DFT results

Bi4Ge5RuO18 (P1) by r2SCANh → magnetic moment per atom 0.00 μB per atom
ZnSc4In2SnS12 (P21) by r2SCAN meta-GGA → average volume per atom 25.0 Å³ per atom